DFT results

We ran GFN1-xTB (tight binding) on InGa3SbAs3 in Pm and found that its atomic volume is 25.4 Å^3/atom.
We ran r2SCAN meta-GGA on Rb2K2Sr3CaSb4 in Fmm2 (remark: without LO-TO splitting) and found that its maximum zone-center phonon frequency (no LO-TO splitting) is 187 cm-1.
When NbNi2Si2 in I4/mmm is calculated with HSE06 hybrid DFT, the formation enthalpy is -0.65 eV/atom.
We ran r2SCAN+rVV10 on B2 NiMn in Pm-3m (+3% uniaxial strain along [111]) and found that its electronic density of states near the Fermi level (within about 0.2 eV) is 0.529 states/eV per atom, its mean magnitude of the group velocity on the Fermi surface is 4.213 10⁵ m/s, its spin polarization ratio near the Fermi energy is -39.49 %, its highest spin moment of any atom is 3.875 μB, its strain energy Es is 9.821 meV/atom and its axial stress under uniaxial loading (tensile positive) is 8.305 GPa.
We ran HSE06 hybrid DFT on Rb3AuO in Pm-3m (on the lattice of K3AuO) and found that its theoretical minimum direct energy gap is 0.936 eV.
When NaScSeTe in R3m is calculated with PBEsol on HSE06 bands with spin–orbit coupling, the spherically averaged electron mobility μn (300 K) is 32.95 cm2/V·s, the μe in the basal plane at 300 K is 37.96 cm2/V·s, the c-axis component of the electron mobility tensor at 300 K is 22.94 cm2/V·s, the direction-averaged hole drift mobility at 300 K is 72.53 cm2/V·s, the mobility of holes parallel to the basal plane at T = 300 K is 102.8 cm2/V·s and the hole mobility along the c axis at 300 K is 11.93 cm2/V·s.
We ran DFT-LDA on NaLiS in P4_2/mmc and found that its conduction-band effective mass is 0.31 m_0.
When Ga5P2AsSb2 in I-4m2 is calculated with PET-MAD-S 1.6 (machine-learned potential) (remark: without LO-TO splitting), the maximum zone-center phonon frequency (no LO-TO splitting) is 348 cm-1.
When SnS2 in Pnnm (constrained to the PbS2 lattice) is calculated with vdW-DF2, the lowest Γ-point phonon frequency excluding acoustic modes (imaginary reported as negative) is -74.58 cm-1.
We ran r2SCAN meta-GGA on Ba2Au in R-3m (constrained to the Ba2Pt lattice) and found that its bulk resistivity at room temperature is 63.7 uOhm cm.
We ran PET-OMAD-S (machine-learned potential) on Pd7Tl in I4/mmm and found that its incompressibility is 170 GPa.
We ran r2SCAN+D3(BJ) on AlSbSe3 in C2/m and found that its lowest Γ-point phonon frequency excluding acoustic modes (imaginary reported as negative) is 33.51 cm-1.
We ran PET-MAD-S 1.6+D3(BJ) (machine-learned potential) on MgCdZn2Te4 in I-42m (remark: without LO-TO splitting) and found that its maximum zone-center phonon frequency (no LO-TO splitting) is 281 cm-1.
We ran r2SCAN meta-GGA on TiMoCo6 in P4/mmm and found that its atomic volume is 11.2 Å^3/atom.
When InAl3Sb3As in R3m is calculated with PET-OMat-S (machine-learned potential), the G_Hill is 25.47 GPa, the E_VRH is 64.87 GPa, the second-order elastic constant C11 is 83.75 GPa, the second-order elastic constant C12 is 29.97 GPa, the second-order elastic constant C13 is 26.39 GPa and the second-order elastic constant C33 is 96.64 GPa.
We ran r2SCAN meta-GGA on BeZn3Se3Te in P3m1 and found that its crystal density is 5.183 g/cc, its mean nearest-neighbour distance is 2.399 Å, its unit-cell parameter a is 3.998 Å, its length of lattice vector c is 13.19 Å and its mean distance between the beryllium site and the 4 closest atoms is 2.359 Å.
When Ni2Ta4S7O5 in Amm2 is calculated with MACE-MPA-0 (machine-learned potential), the ΘD (elastic) is 228.6 K.
We ran DFT (PBEsol) on Rb2PdAsP in P21/m (+1.2% biaxial strain in the (001) plane) (remark: doubtful) and found that its average electronic part of the relative permittivity is 7.479 and its direction-averaged n(0) is 2.735.
We ran rev-vdW-DF2 on FrCdCl3 in P6_3/mmc and found that its conduction-band effective mass is 0.37 m_0.
We ran AM05 on Ag4SnSb in P4/mmm (remark: doubtful) and found that its electronic density of states near the Fermi level (within about 0.2 eV) is 0.312 states/eV per atom.
When ScSb2Se2S2Br in C2/m (+2% axial strain along [010] at fixed cross-section) is calculated with rVV10 (remark: without LO-TO splitting), the maximum zone-center phonon frequency (no LO-TO splitting) is 268 cm-1.
When Hf2SnAs3 in P-4m2 is calculated with r2SCAN meta-GGA, the crystal density is 9.633 g/cc, the mean nearest-neighbour distance is 2.751 Å, the unit-cell parameter a is 3.809 Å, the length of lattice vector c is 8.323 Å and the mean distance between the tin site and the 8 closest atoms is 2.860 Å.
We ran mTASK on GaAl5P3Sb3 in Pmm2 and found that its conduction-band effective mass is 0.34 m_0.
We ran HSE06 hybrid DFT on HfZrAs2S2 in Imm2 and found that its formation enthalpy is -1.37 eV/atom.